Simulation summary

## HfSe2 (hafnium(IV) selenide), P_Se defect in a sheet, 12.5% P
MS2 results
E_vac − E_F: 5.48 eV

## beta-tin-type indium(III) antimonide(100) slab in I-4m2, 5.8 Å film
DFT-PBEsol results
E_vac − E_F: 4.42 eV
observed: InSb (F-43m): work function = 4.62 eV

## D019 Ti3Sn in P63/mmc, (0001) surface, 4.7 Å film
RPBE results
E_vac − E_F: 3.73 eV

## TlIn(11-20) slab in R-3m, 8.7 Å film
DFT-r2SCAN results
E_vac − E_F: 3.69 eV

## WNbTe4, neutral Nb vacancy in a sheet, 36-atom cell
DFT-PBEsol results
E_vac − E_F: 4.85 eV

## W2Mo in Fmmm, (001) surface, 13.4 Å film
DFT-r2SCAN results
E_vac − E_F: 4.84 eV

## Cu3Sn(0001) slab in P63/mmc, 6.4 Å film
DFT-r2SCAN results
E_vac − E_F: 4.62 eV

## TaC (tantalum monocarbide) in F-43m, (110) surface plane, 13.6 Å film
r2SCAN+rVV10 results
E_vac − E_F: 4.16 eV
observed: TaC (Fm-3m): work function = 3.8 eV

## AlCu(11-20) slab in P-6m2, 6.9 Å film
DFT-PBEsol results
E_vac − E_F: 4.19 eV

## TiSnSe(11-20) slab in P3m1, 5.0 Å film
DFT-PBEsol results
E_vac − E_F: 4.15 eV

## TiGeSi(100) slab in Fdd2, 4.9 Å film
DFT-PBEsol results
E_vac − E_F: 4.74 eV

## InBNSb(11-20) slab in R3m, 5.4 Å film
DFT-PBEsol results
E_vac − E_F: 4.53 eV

## TaWN2(11-20) slab in P-6m2, 8.7 Å film
r2SCAN+SOC results
E_vac − E_F: 4.62 eV

## Hf3Ge2(100) slab in P4/mbm, 7.1 Å film
MS2 results
E_vac − E_F: 3.94 eV

## TaW2Mo2(100) slab in C2/m, 19.4 Å film
rev-vdW-DF2 results
E_vac − E_F: 4.61 eV

## rock-salt indium(III) arsenide(001) slab, 11.5 Å film
DFT-PBE results
E_vac − E_F: 4.50 eV
observed: InAs (F-43m): work function = 5.07 eV

## PdPtSTe in R3m, isolated sheet, 2 layers
r2SCAN+D3(BJ) results
remark: doubtful
E_vac − E_F: 5.74 eV

## WMo2S2Se4, neutral Mo vacancy (next to 4 S and 2 Se) in a sheet, 27-atom cell
DFT-PBE results
E_vac − E_F: 5.14 eV

## CoAg, (11-20) surface slab, about 8 Å thick ({110} on the underlying cubic axes)
DFT-PBE results
E_vac − E_F: 4.17 eV

## RhNiAs(100) slab in P4/nmm, 3.6 Å film
DFT-PBEsol results
E_vac − E_F: 4.88 eV

## orthorhombic PtSi in Pnma, (001) surface, 9.0 Å film
DFT (LDA) results
E_vac − E_F: 5.00 eV
observed: PtSi (Pnma): work function = 5.4 eV (approximate mid-value of reported values)

## AuAlGa(110) slab in F-43m, 4.3 Å film
DFT-PBEsol results
E_vac − E_F: 4.55 eV

## LaRhGe3(100) slab in I4mm, 8.9 Å film
revPBE results
E_vac − E_F: 3.91 eV

## FeNbSe4 in Cm, sheet, 2 layers
r2SCAN+rVV10 results
remark: doubtful
E_vac − E_F: 5.04 eV